Calculated properties

Calculations on Fe substituting for Mn (8-fold site) in Ti2WMn3 [P4/mmm] (8.33% Fe) with optB86b-vdW (remark: doubtful: the average over energy may be far from the value at the Fermi level itself, and can even change the other way) yield a N(E) within ~0.4 eV of E_F of 0.665 states/eV per atom.
With optB88-vdW, we obtain for Se substituting for Te (4-fold site) in Ir3Te8 [R-3] (1 in 32) (remark: doubtful: it includes the strain energy of another functional's geometry) an energy of substitution of 0.1 eV.
Calculations on a (11-20)-oriented film of AcNaTe2 (about 9 Å thick ({110} on the underlying cubic axes), with La for the outermost Ac) with HSE06 yield a calculated minimum direct band gap of 2.326 eV.
With rVV10, we obtain for an ultrathin sheet of ZnMoO4 (zinc molybdate) [No. 15] (1 layer) a cleavage energy E_cl of 0.4 J m⁻².
Calculations on TiV3In2 [Amm2] with PET-OMat-S (machine-learned potential) yield a volume per atom of 17 Å^3/atom.
With r2SCAN, we obtain for the (11-20) surface of Ga3AlN2P2 [R3m] (7.0 Å film) an electron affinity χ of 4.2 eV.
With SOGGA, we obtain for the (110) surface of Hf4MoPd3 [P4/mmm] (11.5 Å film) an E_vac − E_F of 4.0 eV.
With HSEsol, we obtain for a (100)-oriented VGeSb surface [No. 129] (7.2 Å film) an E_vac − E_F of 4.3 eV.